Simulation summary

Ga2HgSi6Se2 (R-3m) by HSE -> limited density-of-states mass md for electrons with the HSE06 hybrid functional 1.73 mₑ